Computed values

VAlTi8C3N3 (P3m1, No. 156) by GFN1-xTB (tight binding) => energy of mixing from Ti8Al2C3N3 and Ti8V2C3N3 in the P3m1 structure 6.379 meV/atom